Ta2V4C3P3 (No. 15) / r²SCAN / interband part of Im ε(ω) at a photon energy of 0.5 eV: 56 / interband part of Im ε(ω) at a photon energy of 0.75 eV: 45 / interband part of Im ε(ω) at a photon energy of 1 eV: 36 / interband part of Im ε(ω) at a photon energy of 1.25 eV: 26 / interband part of Im ε(ω) at a photon energy of 1.5 eV: 26 / interband part of Im ε(ω) at a photon energy of 2 eV: 20
KSrVSe4 (No. 11) / r²SCAN+rVV10 shifted to the HSE06 gap / 589 nm refractive index for polarization 45° off the c-axis: 2.86 / n (λ = 589 nm, E at 27° to a): 3.17 / RI at 589 nm (along b): 3.47
Sr3La4O9 (R3) / HSE06 / calculated minimum direct band gap: 4.59 eV / calculated electronic band gap Eg with SOC included: 4.56 eV
ZrNiSiP (No. 129) / r²SCAN / width of the photon-energy range with hyperbolic dispersion: 0.00 eV / average interband dielectric loss factor ε″ over the 800–2500 nm band: 34
BiHfSe (No. 12) / HSE06 / calculated electronic band gap Eg with SOC included: 0.00 eV
CuFeRhS4 (P4122) / r²SCAN / electron band mass: 0.80 m0
RhIrZn4Ge2 (No. 187) / r²SCAN / partial DOS of Rh 4d states at EF per eV and Rh atom: 0.25 / partial DOS of Ir 5d states at EF per eV and Ir atom: 0.24 / partial DOS of Zn 3d states at EF per eV and Zn atom: 0.006 / partial DOS of Ge 4s states at EF per eV and Ge atom: 0.037 / partial DOS of Ge 4p states at EF per eV and Ge atom: 0.26
CaPdGa5 (No. 123) / r²SCAN / CIELAB lightness L*: 88 / color coordinate a*: -3 / colour coordinate b*: 5 / chroma C*: 6
MoRu2Zn (No. 123) / r²SCAN / real part of the dielectric function at 633 nm: 15 / dielectric loss factor ε″ at 633 nm wavelength: 34
Y8CP3S4 (No. 166) / r²SCAN / calculated band gap: 0.0 eV
Ca3Ag2Ga9 (Immm) / r²SCAN / main component Vzz of the EFG tensor at Ag: -0.95 ×10²¹ V/m² / quadrupole asymmetry parameter for silver: 0.95
Hf2PdZn2 (No. 127) / r²SCAN / cell volume per atom: 17 Å³/atom